Calculated properties

crystal & symmetry & method & remark & ΔE relative to I41/a [meV per atom] \\
\hline
mercury(II) tungstate & #15 & r²SCAN & doubtful: two programs disagree under PBEsol & -12.24 \\
HZO & #65 & GGA-PBEsol & - & 30.46 \\
NbO2 & I41/amd & MACE-MPA-0 (machine-learned potential) & - & 9.40 \\